At the r2SCAN+rVV10 level, In replacing Pb (InPb) (site 6 of 6) in Pb6SSe3Te2 [P3m1] (1 in 18) shows a highest spin magnetic moment among all atomic sites of 0.209 Bohr magnetons.